orthorhombic C2N4NaY in No. 60 | r²SCAN | mean Bader charge on sodium atoms 0.88 e | mean Bader charge on yttrium atoms 2.23 e | mean Bader charge on carbon atoms 1.77 e | mean Bader charge on nitrogen atoms -1.67 e
tetragonal Cu3GdO8Pb2Sr2 in No. 123 | r²SCAN | density ρ 7.69 g/cm^3
hexagonal AgBa2CuP2 in No. 187 | r2SCAN+rVV10 | volume-normalized absorption cross section of a small nanosphere in water (400–700 nm) 12 μm²/μm³ | volume-normalized absorption cross section of a small nanosphere in water (700–1350 nm) 0.82 μm²/μm³
cubic GeRhTcTi in No. 216 | r²SCAN | volume 14 Å3/atom
tetragonal Al5CaIr in No. 123 | r²SCAN | total DOS at the Fermi energy calculated with SOC 0.29 per eV per atom | spin-orbit-corrected cohesive energy E_coh 4.30 eV per atom
monoclinic CP2Zr6 in No. 12 | r²SCAN | C44 96.8 GPa | C55 70.2 GPa | C66 94.4 GPa | C15 -6.4 GPa | C25 1.8 GPa | C35 5.9 GPa
C12H10Cu2N4O8 in P21/c | HSE | theoretical Eg (direct) 3.43 eV
orthorhombic La6P4Si in No. 63 | r2SCAN+rVV10 | volume 29 Å3/atom
La2Pd6AuB in C2/m | r²SCAN | CIE L* 76 | colour parameter a* 2 | CIELAB b* 4 | C*ab 4
monoclinic C3Ga3V4Y2 in No. 15 | r²SCAN | Y 4d orbital occupancy per atom 2.2 | V 3d orbital occupancy per atom 3.8 | vanadium 3d band centre (filled states only, Fermi level at zero) -2.43 eV | Ga 4s orbital occupancy per atom 1.0 | gallium 4s band centre (filled states only, Fermi level at zero) -6.93 eV | Ga 4p orbital occupancy per atom 2.4
tetragonal O10Sr4Zr3 in No. 139 | r²SCAN | C11 303 GPa | C12 64.8 GPa | C13 77.0 GPa | C33 277 GPa | C44 68.7 GPa | C66 70.8 GPa
orthorhombic Ca2Pd2Sn in No. 43 | r²SCAN | average QTAIM atomic volume of Ca 14.9 Å3 | average QTAIM atomic volume of Pd 27.6 Å3 | average QTAIM atomic volume of Sn 31.0 Å3